First-principles data

r²SCAN+rVV10 with HSE06 band edges run on h-boron nitride (space group P6₃/mmc, No. 194), S substituting for N (remark: this method missed its lab check on levels) finished: zero-phonon line for hole capture in charge state 0 = 3.89 eV, Franck–Condon shift for hole capture at charge 0 = 0.61 eV, avg. phonon energy (h⁺ capture at q = 0) = 97 meV, lower limit on the Huang–Rhys factor for hole capture by a center of charge 0 = 6.3, crossing-point barrier for nonradiative multiphonon hole capture by the center in charge state 0 = 4.45 eV, PL FWHM (300 K, hole capture, initial charge 0) = 0.58 eV
r2SCAN run on rutile SnO2 (space group P42/mnm), Ti on Sn's site, in its lowest form at each charge (remark: not checked against measurements) finished: lowest eigenvalue of the elastic dipole tensor in charge state 0 (positive for lattice expansion) = -9.0 eV, intermediate principal elastic dipole component, charge 0 (sign convention: positive = expansive) = -6.1 eV, maximum eigenvalue of the elastic dipole tensor Pij for q = 0 (positive = expansive) = -5.3 eV
r²SCAN ΔSCF on r²SCAN+rVV10 geometries run on bare Rh(111), Cl atom (bonded to 3 Rh of the surface) of reacted SiCl2 (split into ClSi (on Rh) and Cl (on Rh)), coverage 1.01 per nm² (remark: its lab check passed, but had no case like this; other products may be lower) finished: EB(Cl 2p3/2) (EF = 0, calibrated to one experimental line) = 198.60 eV
HSE06 on r²SCAN geometries run on a-InGaZnO₄ (low density, 5.24 g/cc), In atom (bonded to 5 O; to 4 O without the defect; 3.98 Å from the defect) at an O vacancy (charge 0; the missing O was bonded to 1 In and 2 Zn; nearest metals Zn at 1.6 Å, In at 1.8 Å, Zn at 2.1 Å, Zn at 3.8 Å and In at 4.0 Å) (remark: such values missed their lab check, which had only other elements; a learned potential made the glass) finished: ¹¹⁵In NQCC (C_Q) = 201 MHz
r²SCAN+rVV10 run on H2O2 adsorbed on Si(100)-(2×1), with one Cl on each dimer atom, coverage 0.85 per nm², intact (remark: at best metastable, as a reacted form is lower in r2SCAN+rVV10) finished: deformation energy of the surface = 0.25 eV, molecular deformation energy on adsorption = 0.06 eV, E_int between the deformed adsorbate and surface = -0.57 eV, dispersion component of the adsorption energy from the nonlocal correlation functional = -0.25 eV, ΔE_ZPE on adsorption = 0.06 eV, highest harmonic vibrational frequency of the adsorbate = 3542 cm^-1
HSE06 run on monoclinic hafnium oxide, Rh substituting for Hf, spin magnetic moments of 1 and 0 μB in charge states -2 and -3, respectively, metastable in charge state -2 (remark: the host also self-traps holes; such energies were too low in their lab check) finished: vertical PL energy, valence band hole captured by the defect at q = -3 = 3.22 eV, vertical photoionisation energy for hole release from charge state -2 = 5.10 eV
DD-r²SCAN + one-dimensional multiphonon theory with HSE06 coupling run on β-silicon nitride (space group P6₃/m, No. 176), C at an interstitial site, overall spin moment 2 μB when the defect charge is 0, 1 μB when it is -1 (remark: other routes probably dominate; near or past the s-wave limit, so it only shows fast capture; such values missed their lab check badly, and real capture can be far faster) finished: hole capture cross section by direct multiphonon emission at room temperature for the defect in charge state -1 = 4e-18 cm²
PBEsol run on 180° domain wall on the (010) plane of Pca2_1 ZrO₂, no reversal of the tetragonal pattern, no shift of the polar layers, a strained 0% and b strained +3% in the plane normal to the polar axis (remark: not checked against measurements) finished: domain wall energy = 253.4 mJ/m², Eb for whole-wall migration by one step, oxygen staying within its cation tetrahedron = 21.8 mJ/m², cross-wall polarization change (O staying in its cation tetrahedron) = 99.2 μC/cm2